Computed values

Crystal & Space group & Case & Functional & Remark & Result \\
\hline
Cu2CdGeTe4 & I-42m & - & GAM & - & volume per atom 31.6 Å^3/atom \\
Pt$_3$TeSe$_3$S$_2$ & Cm & -1.5% (010) biaxial strain & GGA-PBEsol & - & length of lattice vector a 11.79 angstrom; b-axis length 3.763 angstrom; c-axis lattice parameter 8.139 angstrom; crystal density 9.377 g/cm³; average nearest-neighbour interatomic distance 2.454 angstrom; shortest Pt–X distance (X in the first shell) 2.383 angstrom \\
MgCN2 & R-3m & -1% uniaxial strain along [0001] & r²SCAN+rVV10 & - & CBM effective mass 0.95 m₀ \\
LaCdPO & R$\bar{3}$m & - & MACE-MPA-0 (machine-learned potential) & - & volume per atom 20.4 Å^3/atom \\
Ce$_2$CuO$_4$ & I4/mmm & - & LDA (VWN) & - & DOS within ~0.2 eV of E$_F$ 1.562 states/eV per atom; electron spin polarization in an energy window around E$_F$ 73.52 %; largest single-site spin moment (m$_{max}$) 0.552 μ_B \\
RbKZnS & F$\bar{4}$3m & - & HSE & doubtful & CBM effective mass 0.50 m₀ \\
CaMnO$_3$ & Cmcm & - & PBEsol+SOC & - & net spin moment 0.60 μB/atom \\
Fe$_3$SnSe$_2$ & P6$_3$/mmc & - & r²SCAN+rVV10 & - & DOS within ~0.4 eV of E$_F$ 0.615 states/eV per atom; electron spin polarization in an energy window around E$_F$ -61.93 %; largest single-site spin moment (m$_{max}$) 3.018 μ_B; atomic orbital magnetic moment (most magnetic element) 0.079 μ_B \\